According to r2SCAN ΔSCF, a Si dopant on a Ga site next to a Be dopant on a Ga site (Si_Ga–Be_Ga) in GaAs (charge 0, atom: Be with 4 As at 2.28 to 2.34 Å, part of the defect) (remark: such values missed their lab check, which had only other elements; one k-point can split like atoms by about 0.3 eV; functionals differ on Be's initial-state shifts) has an initial-state part of the Be 1s shift (relative to Be on Ga's site at charge -1) of 0.29 eV and a final-state (screening) part of the Be 1s shift (relative to Be on Ga's site at charge -1) of 0.01 eV.